Calculated properties

r²SCAN gives ordered Sn0.5Ge0.5Sc2Te4 (C222) an energy of mixing from GeSc2Te4 and SnSc2Te4 in the I-4m2 structure of -1.866 meV/atom.